[r2SCAN+rVV10] single Sn atom on suspended single-layer 1H-MoTe₂ with one V_Te in the top face, relaxed adsorption geometry, approach from above: q_Bader(Sn) = 0.20 e, Hirshfeld moment on Sn = 0.21 μB, net spin magnetization = 2 μB, closest Sn–Mo distance = 2.95 Å
[r2SCAN] NiSi2 (Fm-3m), Sn on Ni's site: Sn Bader charge = 0.28 e, magnetic moment on the Sn atom = 0 μB, relaxation volume ΔV_rel = 28.1 Å^3, nearest Sn–Si separation = 2.61 Å